{"formula": "HfGeTi2O8", "sg": "Pmm2", "case": "-3% biaxial strain in the (001) plane, other dimensions held", "xc": "r²SCAN+rVV10", "mean distance to the nearest neighbour [Å]": 1.860, "shortest distance from Ti to its first shell of neighbours [Å]": 1.804, "longest distance from Ti to its first shell of neighbours [Å]": 1.916}